DFT results

InGaAl2Sb4 in #115 by HSE06@PBE => calculated minimum direct energy gap 0.921 eV
Eu2IrZn2Al9 in #63 by PBE+U => volume per atom 19 A^3/atom